Simulation summary

tetragonal vanadium(II) selenide (VSe) in No. 129 by r²SCAN+rVV10 => magnetic moment 0.00 μB/atom
rhombohedral SnSrK<sub>2</sub>I<sub>6</sub> in No. 146 by r²SCAN => magnetic moment 0.00 μB/atom
rhombohedral W<sub>2</sub>BaK<sub>2</sub>O<sub>8</sub> in No. 166 by r²SCAN => magnetic moment 0.00 μB/atom
monoclinic TlRbBr<sub>3</sub> in No. 14 by r²SCAN+rVV10 => magnetic moment 0.00 μB/atom
LaMnCoSi2 in I-4m2 by r²SCAN => magnetic moment 0.00 μB/atom
tetragonal Mn<sub>2</sub>LiKP<sub>2</sub> in No. 129 by r²SCAN => magnetic moment 0.00 μB/atom
hexagonal CoWB in No. 189 by r²SCAN+rVV10 => magnetic moment 0.00 μB/atom
LuO(OH) in P21/c by HSE => magnetic moment 0.00 μB/atom
Ag3P11 in Cm by r²SCAN => magnetic moment 0.00 μB/atom
orthorhombic BeNa<sub>2</sub>SiO<sub>4</sub> in No. 31 by r²SCAN => magnetic moment 0.00 μB/atom
CsTiF4 in P4/mmm by HSE => magnetic moment 0.00 μB/atom
BaMgZnP2 in P3m1 by HSE => magnetic moment 0.00 μB/atom